Q: What does DFT (PBEsol) give for InPNi2O6 (R3)?
A: The calculated density is 6.206 g/cm³, the avg. NN distance rNN is 1.824 Å, the unit cell dimension a is 4.977 Å, the c-axis lattice parameter is 13.44 Å and the mean distance between the phosphorus site and the 6 closest atoms is 1.739 Å.

Q: What does DFT (PBEsol) give for a freestanding sheet of AlN?
A: The ionization potential (IP) is 5.41 eV.

Q: What does MACE-MPA-0 (machine-learned potential) give for tetragonal AgCuGa2Se4 (I-4, tetragonal) (-1.5% uniaxial deformation along [110])?
A: The volume is 24.1 Å^3/atom.

Q: What does DFT-LDA give for FeNiB2 (I-4m2)?
A: The electronic density of states near the Fermi level (within about 0.4 eV) is 0.575 states/eV per atom, the spin polarization near EF is -41.33 % and the maximum local spin moment is 0.904 μB.